{"formula": "Zr4BN3", "sg": "No. 221", "xc": "r²SCAN", "mass density [g cm⁻³]": 6.87, "E_compound − E_competing phases [meV atom⁻¹]": 21, "E_coh per atom [eV/atom]": 7.08, "DOS at the Fermi level [per eV per atom]": 0.30}
{"formula": "AlAsO4", "sg": "Cmmm", "xc": "r²SCAN", "magnetic moment [μB per atom]": 0.00}
{"formula": "Sr8Fe8O23", "sg": "I4/mmm", "xc": "r2SCAN+U", "remark": "the magnetic order is undecided", "maximum atomic magnetic moment μ_max [μ_B]": 3.71, "saturation magnetic polarisation Js [T]": 0.66, "abs(P(EF)) [%]": 100}
{"formula": "ScInTe3", "sg": "No. 12", "case": "(20-1) surface plane, slab: large", "xc": "the study of adsorption in HSE06 (starting from r2SCAN+rVV10's structures)", "CO adsorption energy (HSE06) [eV]": 0.01}
{"formula": "NpIn3", "sg": "No. 221", "xc": "r²SCAN", "magnetic moment [μB per atom]": 0.00}
{"formula": "HfRh2Au", "sg": "P4/mmm", "xc": "r²SCAN", "remark": "the magnetic order is undecided", "magnetic moment [μB per atom]": 0.10}
{"formula": "MgVO3", "sg": "No. 63", "xc": "r2SCAN+U (on a learned potential's structures, which DFT didn't relax again where its forces were small, with any size correction from that potential's own relaxations)", "interstitial Cu migration barrier along the lowest-energy path [eV]": 0.225}
{"formula": "Ti2Mn3Ge", "sg": "P63/mmc", "case": "(21-30) surface", "xc": "r²SCAN", "specific surface energy [J m-2]": 1.83}
{"formula": "Dy2Ru2Be", "sg": "No. 71", "case": "(001) surface plane", "xc": "the study of adsorption in the RPA (on RPBE's orbitals and structures)", "energy of on-top CO relative to the most favourable alternative site in the random-phase approximation [eV]": 0.06}
{"formula": "Ag2GeTeO6", "sg": "R3", "xc": "r²SCAN", "optical dielectric constant calculated with r2SCAN": 4.38}
{"formula": "Ca2CdAs2", "sg": "Cmc21", "xc": "r2SCAN+rVV10", "magnetic moment [μB per atom]": 0.00}
{"formula": "Y2Rh3Al", "sg": "R-3m", "case": "(10-11) surface", "xc": "r2SCAN+rVV10", "specific surface energy [J m-2]": 1.96}
{"formula": "breathing pyrochlore LiInCr4S8", "xc": "r²SCAN", "G [GPa]": 35, "Young's modulus [GPa]": 92}
{"formula": "Te5O4F22", "sg": "I41/a", "case": "(105) surface", "xc": "r2SCAN+rVV10", "specific surface energy [J m-2]": 0.11}
{"formula": "Ba4Cu", "sg": "C2/m", "xc": "r2SCAN+rVV10", "remark": "the magnetic order is undecided", "magnetic moment [μB per atom]": 0.07}
{"formula": "CaFe2I8", "sg": "C2/m", "case": "(310) surface", "xc": "r²SCAN", "specific surface energy [J m-2]": 0.04}
{"formula": "Y2TlPb3", "sg": "No. 65", "case": "(131) surface plane", "xc": "r²SCAN", "work function φ [eV]": 3.78}
{"formula": "Fe3Al2Ge", "sg": "No. 194", "case": "(11-22) surface plane", "xc": "r²SCAN", "work function φ [eV]": 4.29}
{"formula": "Ca7Ta32VO88", "sg": "No. 149", "xc": "r²SCAN", "V/N [Å3/atom]": 12.8}
{"formula": "Ce2Mn3Cu9P7", "sg": "P-6", "xc": "r²SCAN", "formation energy from the elements [eV/atom]": -0.57}
{"formula": "Sr8Bi5As", "sg": "No. 82", "xc": "GGA-PBEsol", "B0 [GPa]": 33}
{"formula": "Zn3Te2Se", "sg": "No. 9", "xc": "the study of doping limits (r2SCAN+rVV10, against HSE06's band edges)", "E_CBM − E_pin for n-type doping [eV]": 0.292, "p-type doping limit above the VBM [eV]": -0.53}
{"formula": "Ni3IrSi8", "sg": "No. 221", "xc": "r²SCAN", "mass density [g cm⁻³]": 6.06, "E_compound − E_competing phases [meV atom⁻¹]": -6, "E_coh per atom [eV/atom]": 5.28, "DOS at the Fermi level [per eV per atom]": 0.18}
{"formula": "Li2CaGeO4", "sg": "I-42m", "xc": "HSE", "calculated Eg^dir [eV]": 6.24, "calculated Eg (with SOC) [eV]": 6.17}